First-principles data

r²SCAN run on BaSrMg4N4 in P-3m1 finished: optical dielectric constant calculated with r2SCAN = 5.82